At the transition-state theory on rev-vdW-DF2//r2SCAN+rVV10 level, MoCl5 adsorbed on a full inhibitor layer of butylamine (bound by BuNH2 → C4H10N* + ½ H2; 6.1 per nm²), less one molecule per cell, on clean (110) facet of W (1.48 nm² cell, gas at 10 Pa) (remark: not checked against measurements; it binds more strongly between the inhibitors; the adsorbed precursor is ionized, so this holds only at about one per cell; with estimated vibrations) shows a log10 of the equilibrium fractional coverage by the intact molecule, ignoring reactions (400 °C) of -2.8.
According to LAK + defect scattering theory, a zinc-for-aluminum substitution in Al$_{3}$Sc (space group Pm$\bar{3}$m, cubic) (remark: not checked against measurements) has a residual resistivity in the dilute limit of 1.25 μΩ cm per at.%.
At the r²SCAN level, a carbon-for-oxygen substitution neighboring a carbon-for-oxygen substitution in alpha-quartz SiO$_{2}$ (charge -1, C1 symmetry) shows a bond length C-C (at the defect) of 1.500 Å and a net spin moment of 1 μB.
At the r²SCAN level, Cu (space group Fm$\bar{3}$m, cubic) (in tension along [110], other stresses relaxed) shows a stiffness of the softest long-wavelength acoustic wave (at 6.2% tensile strain) of 8.1 GPa.
At the PBEsol on r2SCAN+rVV10 geometries level, perovskite-type LaScO$_{3}$ ((001) film at -3% biaxial strain, space group P21/m, pseudocubic axes a ≤ b) (remark: this method missed its lab check) shows an optical permittivity along a of 5.17, an optical permittivity along b of 5.03 and an optical permittivity along c of 5.16.
According to B2GP-PLYP-D3(BJ)//ωB97X-D3(BJ), the gas-phase reaction e + CHClBr → CClBr + H⁺ + 2e (remark: not checked against measurements) has a thermochemical threshold energy at 0 K of 17.29 eV.
At the r2SCAN+rVV10 level, brookite TiO$_{2}$:Te (4 Te_Ti in 8 f.u.) (one quasi-random cell, stress-free, space group P1) (remark: not checked against measurements; the brookite cell's phonons weren't tested) shows a mean bond length of Te of 1.975 Å, an effective coordination number of Te of 3.9, a mean bond length of Ti of 1.936 Å and an effective coordination number of Ti of 5.4.
At the r2SCAN with semicore states level, an O atom (bonded to 2 In and 1 Ga at 1.87 to 2.10 Å) in InGaZnO$_{4}$ (amorphous, low density, 5.53 g/cm³) (defect-free, quenched sample 4) (remark: such values missed their lab check; a learned potential made the glass) shows a quadrupole coupling C_Q of ¹⁷O of 5.36 MHz.
At the r2SCAN on HSE06 geometries level, S on Si's site next to interstitial O in diamond cubic Si (space group Fd-3m) (charge +1, spin 1/2, about C1 symmetry, nucleus: Si with 4 Si at 2.35 to 2.36 Å, 3.66 Å from the atom with the most spin) (remark: the isotropic part lacks core polarization) shows an isotropic ²⁹Si hyperfine coupling a of -30.0 MHz and an axial ²⁹Si hyperfine coupling b (A∥ = a + 2b) of -2.28 MHz.
According to r2SCAN+rVV10//rev-vdW-DF2, the SiH$_{3}$N(CH$_{3}$)$_{2}$* → N(CH$_{3}$)$_{2}$* + SiH$_{3}$* step on the Ni-terminated (100) facet of δ-Ni$_{2}$Si, indexed with b < a < c (remark: the same calculation in rev-vdW-DF2 missed its lab check; it probably has a faster way to split) has an activation barrier from the adsorbed reactant of 0.93 eV and an energy of the transition state relative to the gas-phase reactant of -1.62 eV.
At the HSE06-D3//r2SCAN+rVV10 level, C2H2 adsorbed on amorphous HfO2 with 6.7 OH per nm² (coverage 0.84 per nm², intact) (remark: not checked against measurements; one small patch, and a learned potential made the glass) shows an adsorption energy (negative if bound) of -0.62 eV.
According to ωB97M-V//ωB97X-D3(BJ), the dissociative attachment process e + FeH(CO)$_{2}$ → H + Fe(CO)$_{2}$⁻ in the gas phase (remark: not checked against measurements; a ground state's spin is unsure; spin-contaminated) has a thermochemical threshold energy at 0 K of 1.61 eV.
According to rev-vdW-DF2, the band of the scissor of NH2 bonded to Al (2 modes per cell) at the reacting site after the step N-H* + Hf(NMe2)4 → N-Hf(NMe2)3* + HNMe2 on AlN(10-10), with one NH2 on each top Al and one H on each top N (0.9 nm² cell) (remark: not checked against measurements; the product may have lower forms) has an infrared intensity (per cell, field normal to the surface) of 13 km/mol.
According to RPBE on r2SCAN+rVV10 geometries, FE PbTiO$_{3}$ (tetragonal, P4mm, (001) orientation) between the Rh-terminated faces of two RhAl(001) electrodes shorted together (16 cation planes thick, ending in TiO2 below and PbO above, CsCl-type RhAl strained to fit the film, abrupt single-domain model, polarized away from the top interface) (remark: not checked against measurements; the electrode is strained by up to 7.8%; carriers spilled into the film in r2SCAN+rVV10, so barriers and fields reflect a pinned band edge, not the interface) has an out-of-plane electric field in the film (negative if it opposes the polarization) of -3.5 MV/cm.
At the r²SCAN level, δ-Pd$_{2}$Al$_{3}$ (space group P$\bar{3}$m1, trigonal) (r2SCAN structure) shows a mean Fermi velocity of 10.4 ×10⁵ m/s.
According to ωB97X-D3(BJ), the gas-phase oxidative addition Rh(acac) + N2H4 → Rh(acac)(NH2)2 (acac: acetylacetonate) has a N-N distance (reacting bond in the second reactant) of 1.42 Å, a N-N Mayer bond order (reacting bond in the second reactant) of 1.08 and a Hirshfeld charge on the N at the reaction site in the second reactant of -0.23 e.
At the transition-state theory on PBE0-D3(BJ) level, the gas-phase reaction Ru(iPr-amd)2(CO)2 + NH3 → Ru(NH2)(iPr-amd)(CO)2 + HiPr-amd (iPr-amd: N,N'-diisopropylacetamidinato) (remark: not checked against measurements; the saddle lies below the separated products; the barrier from the reactants' complex may be much higher) shows a log10 of the rate per molecule in s⁻¹ under 100 Pa of the co-reactant (200 °C) of -3.2, a log10 of the rate per molecule in s⁻¹ under 100 Pa of the co-reactant (300 °C) of -0.7 and a log10 of the rate per molecule in s⁻¹ under 100 Pa of the co-reactant (400 °C) of 0.4.
At the r2SCAN ΔSCF on r2SCAN+rVV10 geometries level, a C atom (bonded to H and 2 C, and to Mo of the surface; C-C 1.44 to 1.47 Å, C-surface Mo 2.46 Å) of intact adsorbed thiophene on uncovered (110) face of molybdenum (coverage 0.89 per nm²) (remark: not checked against measurements; at best metastable, as a reacted form is lower) shows a core-level C 1s binding-energy shift (relative to C bonded to H and 2 C in gaseous thiophene, after adding the adsorbate-free surface's work function) of -1.22 eV, an initial-state part of the C 1s shift (relative to C bonded to H and 2 C in gaseous thiophene, after adding the adsorbate-free surface's work function) of 1.89 eV and a final-state (screening) part of the C 1s shift (relative to C bonded to H and 2 C in gaseous thiophene, after adding the adsorbate-free surface's work function) of -3.11 eV.
At the r2SCAN+rVV10//rev-vdW-DF2 level, an adlayer of (CH3)3CN on Si-terminated Mo3Si(110) (2.03 nm² cell) (remark: not checked against measurements; the surface itself rearranges; a forced packing, past saturation; may be far too high, as forms that rebuild the surface were set aside) shows a mean formation energy per adsorbate (4.9 per nm², against CH4(g), NH3(g) and H2(g)) of 3.80 eV.
At the ωB97M-V//ωB97X-D3(BJ) level, the gas-phase dissociation AlH(SMe)⁻ → AlH⁻ + SMe (remark: not checked against measurements) shows a dissociation energy at 0 K of 3.76 eV.
According to LC-ωPBE-D3(BJ)/SMD//B3LYP-D4, the aqueous reaction that forms 2 mol of Nb(O)(OH)3 from 1 mol each of H2O and Nb(O)(OH)2(ONb(O)(OH)2) (1 M in pure H2O, no dissociation, no explicit solvent waters) (remark: checked against only a few measurements) has a Gibbs energy of reaction at 25 °C of 6.3 kJ/mol.
At the rev-vdW-DF2//r2SCAN+rVV10 level, the removal of one surface atom as AlCl3(g) on Cl-adsorbed RuAl(110) (θ = 12.0 Cl/nm², initially adsorbate-free surface) (1.00 nm² cell) (remark: not checked against measurements; a rebuilt layer, which a real surface needn't reach; an upper bound; r2SCAN+rVV10's magnetism here may be an artefact) shows a removal energy (at the easiest site found, with any ligands taken from the surface) of 0.96 eV.
At the transition-state theory with Eckart tunneling on PBE0-D3(BJ)//ωB97X-D3(BJ) level, the gas-phase conversion of SiHCl$_{3}$ to SiCl$_{3}$NHC(CH$_{3}$)$_{3}$ via protonolysis by (CH$_{3}$)$_{3}$CNH$_{2}$ with release of H$_{2}$ (remark: the same calculation in ωB97M-V missed its lab check on rates) shows a log10 of the rate constant in cm³ molecule⁻¹ s⁻¹ (100 °C, high-pressure limit) of -32.3, a log10 of the rate constant in cm³ molecule⁻¹ s⁻¹ (200 °C, high-pressure limit) of -28.9, a log10 of the rate constant in cm³ molecule⁻¹ s⁻¹ (300 °C, high-pressure limit) of -26.6 and a log10 of the rate constant in cm³ molecule⁻¹ s⁻¹ (400 °C, high-pressure limit) of -25.0.
According to ωB97X-D3(BJ), gaseous Co(CO)2(NO)(CNMe) (name: dicarbonyl(methyl isocyanide)(nitrosyl)cobalt) has a shortest Co-C distance (center to ligand) of 1.839 Å, a longest Co-C distance (center to ligand) of 1.913 Å, a Co-N distance (center to ligand) of 1.689 Å, a smallest C-Co-C angle of 101 degrees, a largest C-Co-C angle of 102 degrees and a smallest C-Co-N angle of 115 degrees.
At the scalar-relativistic r2SCAN level, an isolated system of one neutral neon atom and one neutral gallium atom (lowest electronic state found, spin-unrestricted) shows a net number of unpaired spins (0.15 Å apart) of 1, a net number of unpaired spins (0.2 Å apart) of 1, a net number of unpaired spins (0.25 Å apart) of 3, a net number of unpaired spins (0.3 Å apart) of 1, a net number of unpaired spins (0.35 Å apart) of 1 and a net number of unpaired spins (0.4 Å apart) of 1.
At the r²SCAN level, Ta-site Bi in amorphous TaN (mean over sites) (remark: not checked against measurements; a learned potential made the glass; some hops end in hardly any well; only 1 site gave a value; sites were chosen for an easy hop of the host's atom) shows a barrier to hop into a neighbouring Ta vacancy of 0.42 eV.
At the r2SCAN+rVV10 level, In_6 on single-layer WSe$_{2}$ (lowest heaped or upright form) shows a shortest In-In distance within the cluster of 2.88 Å, a shortest distance to a surface Se atom of 3.08 Å, a net Bader charge on the cluster of 0.41 e, a net Hirshfeld spin moment on the cluster of 0.0 μB and an adhesion energy against the free cluster frozen in this shape (positive if bound) of 1.33 eV.
According to HSE06, oxygen vacancy (V_O) close to the interface between amorphous HfO$_{2}$ and amorphous InGa$_{3}$Zn$_{2}$O$_{8}$ (5.5 Å into the amorphous HfO2 from interface 2, at a site bonded to 4 Hf) (remark: one site in one model) has a net spin moment (charge state +1) of 1 μB, a shortest distance across the vacancy, Hf-Hf (charge state +1) of 3.24 Å and a largest Hirshfeld spin of one atom, on Hf (charge state +1) of 0.30 μB.
At the scalar-relativistic CCSD(T) level, an isolated system of one neutral lithium atom and one neutral scandium atom (lowest electronic state found, relative to the separate atoms) (remark: not checked against measurements) shows an interaction energy (0.3 Å apart) of 682.9 eV, an interaction energy (0.35 Å apart) of 474.3 eV, an interaction energy (0.4 Å apart) of 339.0 eV, an interaction energy (0.45 Å apart) of 249.6 eV, an interaction energy (0.5 Å apart) of 189.2 eV and an interaction energy (0.6 Å apart) of 116.5 eV.
At the PBE0-D3(BJ)//ωB97X-D3(BJ) level, the gas-phase dissociative ionization e⁻ + n-C3F7OCH3 → CH3OCFCF2CF3⁺ + F + 2 e⁻ (parent molecule: heptafluoropropyl methyl ether) shows a thermochemical threshold energy at 0 K of 12.46 eV.
At the TASK on r2SCAN geometries level, β-Ga$_{2}$O$_{3}$:W (C2/m, [W] = 9.5×10²⁰ cm⁻³, on 2.5% of Ga sites) (periodic array of neutral dopants, site beside 6 O, at the undoped r2SCAN lattice, no spin-orbit coupling) (remark: not checked against measurements) shows a calculated mean energy of the second-lowest majority-spin W d level in the gap (above the valence band edge) of 3.78 eV, a calculated bottom of the second-lowest majority-spin W d level in the gap (above the valence band edge) of 3.77 eV, a calculated top of the second-lowest majority-spin W d level in the gap (above the valence band edge) of 3.78 eV, a filling of the second-lowest majority-spin W d level in the gap of 100 % and a share on W of the second-lowest majority-spin W d level in the gap of 79 %.
At the RPBE + transition-state theory with r2SCAN vibrations level, Al_Pt–V_Pt defect complex in PtAl (space group P2$_{1}$3, cubic) (remark: the same calculation in r2SCAN missed its lab check on diffusion in compounds) shows a log10 of the defect's own diffusion coefficient in cm²/s at 300 °C of -21.2.